Formula; Symmetry; Case; Functional; Remark; Result
YCuSi; P63/mmc; r2SCAN structure; LAK; -; ⟨vF⟩ 4.55 ×10⁵ m/s
H/Si(100)-(2×1) with H-Si-Si-H dimers; -; etch step (*Si)2(*SiH)SiH + I(g) → (*Si)2(*SiH)Si• + HI(g) (I• taking H), A_cell = 1.18 nm²; r2SCAN+rVV10; the saddle covers only part of the step; "change in surface-normal dipole per cell at the TS vs. the pre-reaction surface (outward positive) -0.25 e Å; Hirshfeld charge of the reacting Si in the TS 0.07 e; Hirshfeld charge of the reacting H in the TS -0.06 e; Hirshfeld charge of the reacting I in the TS -0.02 e"
isolated neutral Cr–Kr atom pair; -; spin-polarized (unrestricted), lowest state found; scalar-relativistic PBE0; unlike r2SCAN's; "2M_S at R = 0.25 Å 0.00; 2M_S at R = 1.8 Å 4"
clean NiSi(010) (Pnma setting, b the shortest axis); -; I atom (bonded to 2 Ni of the surface) of reacted SiH2I2 (split into SiH2 (on Ni and Si), I (on Ni) and I (on Si)), surface concentration Γ = 0.89 nm⁻²; PBEsol ΔSCF on r2SCAN+rVV10 geometries; "its lab check passed, but had no case like this; the thin slab distorts; the surface is metastable, as it has a lower form; other products may be lower"; I 3d5/2 core-level binding energy relative to EF (calibrated against one experimental peak) 619.35 eV
cyclo[CH2CH2CH2CH2CH2CH2CHCH] adsorbed on Pt(111); -; -; rev-vdW-DF2; -; "shortest C-Pt distance (adsorbate C, surface Pt) 2.12 Å; longest C-C bond length in the adsorbate 1.55 Å"
hydroxylated m-ZrO2(-111) with 4.5 × 10¹⁴ bridging OH/cm²; -; "reaction O-H* + Ru(EtCp)2 → O-Ru(EtCp)* + EtCpH (Ru(EtCp)2 = bis(ethylcyclopentadienyl)ruthenium) at a full inhibitor layer of trimethoxy(propyl)silane (bound by Si(nPr)(OMe)3 + H* → SiC5H13O2* + CH4O; 2.3 per nm²), less one molecule per cell,, in-plane cell area 1.33 nm²"; r2SCAN+rVV10; not checked against measurements; "transition-state energy relative to the separated reactants 1.79 eV; barrier height measured from the adsorbed state 2.99 eV; inhibitor-induced shift in transition-state energy (inhibited minus uninhibited surface, each at its best site) 1.00 eV; ΔE_rxn (separated reactants → adsorbed products) 1.26 eV; ΔEr for non-interacting reactants going to non-interacting products 0.96 eV"
amorphous SiO2 surface bearing 4.1 OH groups per nm²; -; reaction OH* + imidazole → N2C3H3* + H2O, 1.45 nm² supercell, gas pressure 10 Pa; transition-state theory on rev-vdW-DF2//r2SCAN+rVV10; "this method missed its lab check on sticking probabilities; one patch of a glass that a learned potential made; the adsorbed and transition states count from slightly different forms of the surface; the reference surface relaxed to a lower form; the slab has a lower form"; "log10 of the net turnover frequency in s⁻¹ at 150 °C, neglecting competing reactions -11.9; log10 of the net turnover frequency in s⁻¹ at 250 °C, neglecting competing reactions -8.5; log10 of the net turnover frequency in s⁻¹ at 350 °C, neglecting competing reactions -7.3; log10 of the net turnover frequency in s⁻¹ at 450 °C, neglecting competing reactions -6.4"
Zr-doped 180° (010) domain wall (Zr on the Hf site) in the polar orthorhombic Pca2_1 phase of Hf0.5Zr0.5O2; -; with the tetragonal pattern reversed and the polar layers in register, which is locally Pbca, cations ordered in planes that alternate along c, at +1% biaxial strain across the polar axis, charge 0, defect at (0, 0, 0) of the non-polar parent's cell, one defect per 53 Å² of wall, wall moving with oxygen crossing the cation plane; LDA on r2SCAN+rVV10 geometries; not checked against measurements; "domain-wall step barrier through the defect, easier direction 0.781 eV; migration barrier for the domain-wall step through the defect, harder direction 0.787 eV; highest overall energy barrier for domain-wall motion past the defect in the easier direction 0.789 eV; highest overall energy barrier for domain-wall motion past the defect in the harder direction 0.790 eV; domain-wall motion barrier without the defect, for the same wall area 0.783 eV"
aqueous oxidation of the Si-Si bond of Si(OH)-Si at a corner of a ten-atom cage cut from silicon and capped with H, as on a (111) face (a cluster model of silicon) by H2O2; -; stepwise oxidative pathway, 1 M etchant, 3 added explicit waters; PBE0-D3(BJ)/SMD//B3LYP-D4; "this method missed its lab check; the change with temperature is unreliable"; log10 of the reaction rate per bond in 1/s from the Eyring equation at 80 °C with 1 M etchant -1.9
the aqueous reaction HF + TiF3(NH2) → NH3 + TiF4; -; undissociated molecules at 1 mol/L in pure water, no explicit solvent; r2SCAN-D4/SMD//B3LYP-D4; "checked against only a few measurements; the continuum hydrates HF too weakly"; Gibbs free energy of reaction at 25 °C -86.6 kJ mol⁻¹
clean Al(111) surface; -; "surface Al atom (bonded to 9 Al, and to O of the adsorbate; 0.2 Å above the adsorbate-free surface's top heavy atom) beside the adsorbed product of the step MoO2Cl2 → MoO2Cl* + Cl*, surface concentration Γ = 0.91 nm⁻²"; RPBE ΔSCF on r2SCAN+rVV10 geometries; "its lab check passed, but had no case like this; not fully relaxed in its magnetic state; the product may have lower forms"; "Al 2p3/2 core-level binding energy relative to EF (calibrated against one experimental peak) 72.86 eV; Al 2p3/2 CLS relative to the substrate component 0.22 eV"
gas-phase reaction Ir(allyl)(cod) + NH3 → Ir(NH2)(cod) + propene; -; cod: 1,5-cyclooctadiene; r2SCAN-D4//PBE0-D3(BJ); "not checked against measurements; a species has a lower, rearranged form"; enthalpy change of the reaction at 298 K 107.8 kJ mol⁻¹